As measured, Ta (Im-3m) has a mean surface energy of 2.5 J/m² (solid at melting point). Calculations on a (110)-oriented surface of bcc Ta (7.0 Å film) with LDA (VWN) (remark: doubtful: it includes the strain energy of another functional's geometry) yield a surface energy of 2.69 J/m2.